distorted, bare (100) slab of cubic TaN, surface Ta atom (bonded to 5 N, and to S of the adsorbate; 0.6 Å below the adsorbate-free surface's top heavy atom; one of 2 alike) beside reacted H2S (split into SH (on Ta) and H (on Ta)), adsorbate coverage of 0.65 per nm²; r2SCAN ΔSCF on r2SCAN+rVV10 geometries (remark: its lab check passed, but had no case like this; the thin slab distorts; the surface is metastable, as it has a lower form; the slab is probably too thin, so it may be 0.4 eV off; its calibration, in a metal, may not carry over; other products may be lower); Ta 4f7/2 core-level binding energy relative to EF (calibrated against one experimental peak) 23.75 eV